Simulation summary

[rev-vdW-DF2//r2SCAN+rVV10] clean Si(001)-2×1, with one C atom in the nearest like top site that isn't bonded to the site, reaction GeH4(g) → GeH3* + H* (dissociative adsorption) at the two atoms of one dimer (bare Si and bare Si), 2.36 nm² cell (remark: not checked against measurements): adsorption energy before reaction (negative if bound) = -0.38 eV, reaction energy (from the separated reactants to the product) = -2.20 eV
[ωB97M-V//ωB97X-D3(BJ)] gas-phase dissociation GeH2Ph⁻ → GeH2 + Ph⁻ (remark: not checked against measurements): dissociation energy at 0 K = 3.20 eV
[optB88-vdW//rev-vdW-DF2] N(CH3)3 on the Al-terminated (110) surface of Al3Ta (remark: the same calculation in rev-vdW-DF2 missed its lab check on binding energies): harmonic free energy of adsorption at 10 Pa (200 °C) = 0.15 eV, harmonic free energy of adsorption at 10 Pa (300 °C) = 0.39 eV, harmonic free energy of adsorption at 10 Pa (400 °C) = 0.64 eV
[r2SCAN+rVV10] P42/nmc tetragonal modification of ZrO2, -3% biaxial strain relative to the polar phase's (001) plane, lowest-energy orientation for this phase (remark: this method missed its lab check): energy relative to the polar Pca21 film = -11.4 meV per formula unit
[r2SCAN on HSE06 geometries] zinc-blende SiGe (F-43m, no. 216), defect pair of substitutional B on the Ge site and a Si vacancy (B_Ge–V_Si), an ordered alloy, charge -1, spin 1, about C3v symmetry, nucleus: Ge with 4 Si at 2.40 to 2.42 Å, 4.09 Å from the atom with the most spin, mean of 6 alike (remark: the ground state is unsure): net spin on the atom (in its Voronoi cell) = 0.032 electrons
[rev-vdW-DF2] pseudomorphic Re/Al(100) (remark: the same calculation in r2SCAN+rVV10 missed its lab check on wetting): energy per atom to add monolayer 1 from the unstrained bulk metal (negative if it wets) = 1.66 eV, energy per atom to add monolayer 2 from the unstrained bulk metal = -0.43 eV, energy per atom to add monolayer 3 from the unstrained bulk metal = 0.32 eV, change in surface energy from the first monolayer, against the bulk metal = 3.25 J/m², binding energy per atom of the first monolayer against free atoms (positive if bound) = 6.42 eV, energy per atom to bury the first monolayer under the substrate's top layer = -1.36 eV
[r2SCAN+rVV10] one CO molecule on free-standing nanoporous monolayer h-BN (one six-atom ring removed, 6 rim atoms each terminated by one H), transition-state structure for through-plane transport: distance of its centre of mass from the sheet's mid-plane = 0.13 Å, lateral distance of its centre of mass from the defect's centre = 0.12 Å, acute angle between the line from the molecule's O to its C and the sheet's normal = 28 degrees, Bader charge of the molecule = -0.04 e, shortest distance from the molecule's O to the sheet's H = 2.08 Å, shortest distance from the molecule's C to the sheet's H = 2.25 Å
[HSE06 + transition-state theory with a kT/h prefactor] threefold-coordinated Si atom with one dangling bond and three O neighbours, near the interface between SiO2 and Si0.75Ge0.25(001) strained to the Si lattice, 3.6 Å into the amorphous SiO2 from interface 2, total charge 0, reaction: Si• + H2 → Si-H + H (remark: one path at one site in one model; this method missed its lab check): log10 of the zero-point-corrected forward rate per second (at 125 °C) = 8.3, log10 of the zero-point-corrected forward rate per second (at 400 °C) = 10.4